DFT results

Mg2Zn3CdO6 in Cm by DFT (PBE) → mixing energy relative to MgZn2O3 and MgCd2O3 in the Cm structure 17.23 meV atom⁻¹